DFT results

| formula | symmetry | system | method | remark | result |
|---|---|---|---|---|---|
| HfSeTe | P-3m1 | sheet, 1 layer | LDA | - | DOS within ~0.2 eV of E_F 0.243 states/eV per atom |
| hexagonal ordered Mg0.5Cd0.5Se | No. 186 | Br on the Se site (next to 1 Cd and 3 Mg), 25% Br substitution | HSE | - | computed maximum bandgap in the neighbourhood of the Fermi energy 1.375 eV; computed occupied-unoccupied gap 0.000 eV |
| CsCl-type LaHg | Pm-3m | - | GGA-PBE | doubtful | DOS within ~0.4 eV of E_F 1.135 states/eV per atom |
| Li2SrGeS4 | I-42m | Sb substituting for Ge, under +0.8% of biaxial strain in the (001) plane, 1 in 4 | GGA-PBE | doubtful: it includes the strain energy of another functional's geometry | energy of substitution 1.96 eV |